DFT results

formula, symmetry, case, theory, remark, result
tetragonal BaPt2Li4, #139, lattice parameters set to BaPt2Au4 values, HSE03, -, calculated electronic band gap 0.00 eV
RbLiWO4, I-4, -, DFT-LDA, -, lowest Γ-point phonon frequency excluding acoustic modes (imaginary reported as negative) 92.13 cm⁻¹
orthorhombic BaCaBeSb2, #36, pressure: 1.5 GPa, PET-MAD-S 1.6+D3(BJ) (machine-learned potential), without LO-TO splitting, ω_max(Γ) 388 cm⁻¹
tetragonal CrRh4, #139, -, HSE06 hybrid DFT, without LO-TO splitting, ω_max(Γ) 280 cm⁻¹
tetragonal ZnAgCu, #107, -, SOGGA11, doubtful: it relaxed to a cell whose proportions differ from the given one's by over 8%, "near-Fermi-level density of states (DOS, window half-width ≈ 0.2 eV) 0.316 states/eV per atom; average vF 10.67 10⁵ m/s"
Co3Ni5, P2/m, -, optB88-vdW, -, magnetic moment 0.99 μ_B/atom
LaYInZn, F-43m, -, GGA-PBEsol, -, formation energy -0.41 eV per atom
AlGa3Te6, P1, -, r2SCAN meta-GGA, -, formation energy -0.43 eV per atom
Hf4GaAlN2, P-6m2, -, GGA-PBEsol, -, "near-Fermi-level density of states (DOS, window half-width ≈ 0.2 eV) 0.314 states/eV per atom; shear modulus (VRH average) 110.3 GPa; VRH-averaged elastic modulus E 271.4 GPa; second-order elastic constant C11 310.4 GPa; second-order elastic constant C12 89.09 GPa; second-order elastic constant C13 109.3 GPa"
hexagonal LaPtTe, #187, -, PET-OMat-S (machine-learned potential), -, compression modulus 83 GPa
trigonal MgBe2N2, #164, -, PET-OMAD-S (machine-learned potential), without LO-TO splitting, ω_max(Γ) 803 cm⁻¹
rhombohedral Sr2NBr, #160, -, r2SCAN meta-GGA, without LO-TO splitting, ω_max(Γ) 387 cm⁻¹